Calculated properties

harmonic transition-state theory on rev-vdW-DF2 gives cyclo[C(CH3)(NCH3)N(CH3)SiH]* → SiHC(CH3)(NCH3)2* on Ni(111) (remark: this method missed its lab check on barriers; only an estimate, as no saddle converged; further bonds break past the saddle) a log10 of the forward rate constant in s⁻¹ at 200 °C of -5.3, a log10 of the forward rate constant in s⁻¹ at 300 °C of -2.2, a log10 of the forward rate constant in s⁻¹ at 400 °C of 0.1 and a log10 kr (s⁻¹) for the reverse reaction at 300 °C of 4.7.
r2SCAN gives As_Ga at the P core of the 30° Shockley partial dislocation in GaP in F-43m (Burgers vector 1/6⟨112⟩, line along ⟨110⟩, glide plane (111), core structure: glide set, with its core atoms paired along the line, one defect per 15.4 Å of line) (remark: not checked against measurements) a bulk defect level (+2/+1) above Ev of 0.43 eV and a bulk defect level (+1/0) above Ev of 0.87 eV.